At the DFT (r2SCAN) level, a (103)-oriented surface of AgZn₂BO₄ [I4̄, No. 82] (remark: may be polar) shows a surface energy per unit area of 0.91 J/m2.
At the DFT (r2SCAN) level, a (31̄2̄1)-oriented surface of AgMo₆S₈ Chevrel phase shows a surface energy per unit area of 0.64 J/m2.
At the DFT (r2SCAN) level, the (110) surface of Ti4InN [Cmcm] shows a surface energy per unit area of 1.78 J/m2.
According to DFT (r2SCAN), a (101̄1)-oriented surface of Ta₆Zn₇ [R3̄m, No. 166] has a surface energy per unit area of 2.41 J/m2.